DFT results

## body-centered cubic Ag$_3$PO$_4$ (110) grown on cubic Y$_3$Al$_5$O$_{12}$ (110)
r²SCAN+rVV10 results
ideal work of separation: 1.64 J/m2
interfacial dipole shift: -0.24 eV

## strontium rhodium platinum germanide SrRhPtGe$_2$ (P4/nmm)
r²SCAN results
V$_{zz}$ at the Rh nucleus: 1.05 ×10²¹ V/m²

## BaHg(SeO$_3$)$_2$ (R$\bar{3}$)
r²SCAN results
V$_{zz}$ at the Hg nucleus: -4.35 ×10²¹ V/m²
EFG asymmetry parameter η at the Hg site: 0.00

## Sc-Pd-Au compound Sc$_5$Pd$_2$Au (I4/mcm)
r²SCAN results
V$_{zz}$ at the Au nucleus: 11.9 ×10²¹ V/m²
EFG asymmetry parameter η at the Au site: 0.00

## calcium iron iridium silicide CaFeIrSi$_2$ (I$\bar{4}$m2)
r²SCAN+SOC results
local orbital moment on Fe with [1 0 −0.06] as the spin quantisation axis: 0.086 μB

## SrLaAgTe$_2$S (Cmcm)
HSE06+SOC results
undoped conductivity σ along lattice vector a divided by scattering time τ at 600 K: 1.1e-05 ×10¹⁸ per Ω m s
intrinsic b-axis conductivity normalised by the relaxation time τ at 600 K: 6.2e-06 ×10¹⁸ per Ω m s
undoped electrical conductivity over relaxation time along the c axis at 600 K: 2.9e-06 ×10¹⁸ per Ω m s

## Ru-Ir-Pd compound RuIrPd$_2$ (R3m), 193Ir Mössbauer spectrum
r²SCAN results
Ir Mössbauer ΔE$_Q$: 1.03 mm/s
V$_{zz}$ at the Ir nucleus: 6.65 ×10²¹ V/m²
EFG asymmetry parameter η at the Ir site: 0.00

## MgTe$_2$O$_5$ (Pbcn), electrons
r²SCAN+SOC results
(PF/τ)_max (900 K): 26 ×10¹⁰ W/(m K² s)

## MnGeOS (P4/nmm)
r²SCAN+SOC results
magnetocrystalline anisotropy K: -0.32 MJ/m³
magnetic anisotropy energy (MAE): -0.13 meV per magnetic atom

## Ti-Ir-Pd compound Ti$_3$IrPd$_2$ (P4/mmm), 193Ir Mössbauer spectrum
r²SCAN results
Ir Mössbauer ΔE$_Q$: 1.11 mm/s
V$_{zz}$ at the Ir nucleus: 7.23 ×10²¹ V/m²
EFG asymmetry parameter η at the Ir site: 0.00

## barium silver phosphide Ba$_2$AgP$_3$ (Fmmm)
r²SCAN+rVV10 results
E_above_hull: 148 meV/atom
crystal binding energy relative to isolated atoms: 3.85 eV/atom
total density of states (TDOS) at E$_F$: 0.31 per eV per atom
Sommerfeld parameter γ from the bare DOS at E$_F$: 4.38 mJ/(mol K²)
density: 5.01 g/cm^3

## rubidium potassium cobalt oxide RbKCoO$_3$ (P2$_1$/m)
r²SCAN+SOC results
local orbital moment on Co with [1 0 −0.82] as the spin quantisation axis: 0.044 μB